| formula | space group | system | measured | theory | remark | result |
|---|---|---|---|---|---|---|
| monoclinic ordered Sb2Se1.5Te1.5 | P2/m, no. 10 | atomically thin sheet, 1 layer | - | HSE03 | - | theoretical smallest direct gap 0.765 eV |
| NaCl-type gadolinium monoantimonide(0 0 1) | - | 9.2 Å film | - | LDA | - | largest spin moment on one atom 6.782 μB |
| LiMg7 | P-6m2 | Zn substituting for Mg (site 1 of 4), 1 in 28 | - | PBEsol | - | lattice constant a 3.166 Å; lattice constant c 20.01 Å; mean distance from the doped site to its 12 nearest neighbours 3.096 Å; change in volume per atom -1.615 % |
| triclinic ordered In0.2Ga0.8As0.5Sb0.5 | P1, no. 1 | - | - | PBEsol | - | lattice constant a 4.223 Å; lattice constant b 7.341 Å; lattice constant c 17.40 Å |
| Ti2Sn2S7Se | P3m1 | - | - | PBE+D3(BJ) | - | lattice constant a 3.538 Å; lattice constant c 23.19 Å |
| LaB2O4Cl | P-1 | F substituting for O (site 3 of 4), 1 in 16 | - | HSE06@PBE | - | theoretical widest gap near the Fermi level 3.779 eV; theoretical gap between filled and empty levels 3.280 eV; net spin moment of the cell 1 μB; largest spin moment on one atom 0.151 μB |
| SiC | I-4m2 | neutral Li interstitial, under +1% of biaxial strain in the (001) plane, 32-atom cell | undoped SiC (phase not stated): band gap 2.86 eV (indirect) | GFN1-xTB (tight binding) | - | theoretical widest gap near the Fermi level 1.830 eV; theoretical gap between filled and empty levels 0.000 eV |
| tetragonal RhPtAl2 | P4/mmm, no. 123 | neutral Pt monovacancy, under -2.25% of biaxial strain in the (001) plane, 32-atom cell, from the pure elements | - | PBEsol | - | formation energy 1.08 eV |
| orthorhombic BiSbSe2I2 | Pmn21, no. 31 | As-for-Se substitution (next to 1 Bi and 2 Sb), 1 in 8 | - | PET-OMat-S+D3(BJ) (machine-learned potential) | - | substitution energy 1.12 eV |
| monoclinic InCu7O4 | C2/m, no. 12 | neutral O monovacancy (3-fold site), 24-atom cell | - | PBE | - | mean outward shift of the defect site's first shell of neighbours -0.250 Å; largest shift of a host atom 0.554 Å |
| monoclinic ordered In0.5Ga0.5Sb | Cm, no. 8 | Se-for-Sb substitution (next to 1 Ga and 3 In), under +2% of biaxial strain in the (11-20) plane ({110} on the underlying cubic axes), 1 in 18 | - | PBEsol | - | density of states within about 0.4 eV of the Fermi level 0.116 states/eV per atom |
| orthorhombic ordered LiGa0.5Al0.5O2 | C2221, no. 20 | - | - | PBE | - | lattice constant a 7.459 Å; lattice constant b 7.529 Å; lattice constant c 6.362 Å |
| 1T-PtSSe | - | atomically thin sheet, 3 layers | - | r2SCAN | doubtful: so small a gap may close between the k-points | theoretical band gap 0.03 eV |
| tetragonal FeCo6Pt | P4/mmm, no. 123 | neutral Fe monovacancy, 32-atom cell, from the pure elements | - | PBEsol | - | formation energy 2.16 eV |
| B1 scandium(III) nitride(0 0 1) | - | 8.9 Å film | - | PBEsol | - | density of states within about 0.2 eV of the Fermi level 0.016 states/eV per atom |
| monoclinic AlTaN2O(0 1 0) | Cc, no. 9 | 9.2 Å film | - | r2SCAN | - | theoretical band gap 1.76 eV |
| orthorhombic ordered Sn0.5Ge0.5S0.5Se0.5 | Pmc21, no. 26 | atomically thin sheet, 3 layers | - | LDA | doubtful | ionization potential 5.08 eV |
| orthorhombic ordered In0.2Ga0.6Al0.2As(0 1 0) | Imm2, no. 44 | 8.1 Å film | - | PBEsol | - | theoretical band gap 0.86 eV |
| LaB4C2 | P4/mmm | neutral La vacancy, 28-atom cell | - | LDA | - | density of states within about 0.4 eV of the Fermi level 0.246 states/eV per atom |
| wilkmanite (trinickel tetraselenide) | C2/m, no. 12 | (0 0 1) face, 5.3 Å film | - | PW91 | - | surface energy 0.73 J/m² |
| MgZnO2 | P3m1 | Cu substituting for Mg, 1 in 9 | - | r2SCAN | - | lattice constant a 3.261 Å; lattice constant c 5.124 Å; mean distance from the doped site to its 4 nearest neighbours 1.981 Å; change in volume per atom -0.071 % |
| orthorhombic TiW7(0 1 0) | Cmmm, no. 65 | 4.5 Å film | - | PBEsol | - | surface energy 3.31 J/m² |
| Al5InP5As | R3 | - | - | PBE | - | formation energy -0.53 eV per atom |
| tetragonal ZnSe (zinc monoselenide) | I-4m2, no. 119 | Bi-for-Se substitution, under -1% of biaxial strain in the (001) plane, 1 in 16 | - | PBE | - | lattice constant a 4.012 Å; lattice constant c 5.877 Å; mean distance from the doped site to its 4 nearest neighbours 2.640 Å; change in volume per atom 1.557 % |
| Ba2SrCaTi4O12 | I4/mmm | - | - | PBE | doubtful | hole mass (harmonic mean over directions) 1.162 m_e |
| rutile-type chromium(IV) oxide(1 0 0) | - | 8.8 Å film | - | LDA | - | density of states within about 0.2 eV of the Fermi level 0.380 states/eV per atom; spin polarisation near the Fermi level 99.96 %; largest spin moment on one atom 2.349 μB |
| CeCuBi | F-43m | (110) surface, 4.8 Å film | - | PBE | doubtful | net magnetic moment 0.29 μB per atom |
| orthorhombic HfZrTiN3(0 1 0) | Imm2, no. 44 | 4.4 Å film | - | PET-OMat-S (machine-learned potential) | - | surface energy 1.20 J/m² |
| orthorhombic ordered Sn0.5Si0.5O2 | Cmmm, no. 65 | neutral Si monovacancy, under +1.5% of biaxial strain in the (001) plane ({001} on the underlying tetragonal axes), 24-atom cell, from the pure elements | - | LDA | doubtful: it includes the strain energy of another functional's geometry | formation energy 13.77 eV |
| beta-Sn-type indium monoantimonide(1 0 0) | - | 8.7 Å film | InSb (zinc blende, F-43m): work function 4.77 eV | PBE | - | work function 4.24 eV |
| trigonal ordered In0.5Ga0.5Sb0.5As0.5 | P3m1, no. 156 | - | - | LDA | - | lattice constant a 4.252 Å; lattice constant c 7.091 Å |
| cubic Zr4Co7Ge6 | Im-3m, no. 229 | - | - | PBE | - | lattice constant a 7.881 Å |